Computed values

HSE06 on r2SCAN geometries run on InGaZnO4 (amorphous, quench rate = 3 K/ps), H atom (neighbours In at 1.82 Å (which has 4 O); nearest O at 2.57 and 2.75 Å) at interstitial H (charge -1; as H on metal; nearest metals In at 1.8 Å, Ga at 2.7 Å, Zn at 2.9 Å, Ga at 2.9 Å and In at 2.9 Å) (remark: such values missed their lab check, which had only other elements; a learned potential made the glass; usually not the lowest form at this charge; includes a lasting rearrangement of the glass) finished: ²H C_Q = 0.045 MHz, quadrupolar asymmetry = 0.15
r2SCAN+rVV10//rev-vdW-DF2 run on Ru(PF3)2* → Ru(PF3)* + PF3* on Ru(0001) (remark: the same calculation in rev-vdW-DF2 missed its lab check; an earlier saddle may be higher) finished: reaction barrier measured from the adsorbed reactant = 0.47 eV
PBEsol ΔSCF on r2SCAN+rVV10 geometries run on Mo(110), with half a layer of O in threefold hollows (2×1), C atom (bonded to H, C and N; one of 2 alike) of intact adsorbed 1,3-dimethylimidazol-2-ylidene, coverage 0.89 per nm² (remark: its lab check passed, but had no case like this) finished: C 1s BE (vs. EF, one-point calibration to experiment) = 285.80 eV
r2SCAN+rVV10 run on (101)-oriented alpha-cristobalite SiO2 with a silanol number of 4.9 OH/nm2 (all single silanols), reaction O-AlMe(OiPr)* + NH2 → O-Al(OiPr)(CH2)* + NH3 (hydrogen abstraction by a radical; following O-H* + AlMe2(OiPr) → O-AlMe(OiPr)* + CH4; the grafted Al is bonded to one O and one OH of the surface), 1.63 nm² surface cell finished: ZPE contribution to Ea (from the adsorbed state) = -0.04 eV, change in zero-point energy from the separated reactants to the transition state = -0.03 eV, zero-point energy correction to the reaction energy (separated reactants to separated products) = 0.06 eV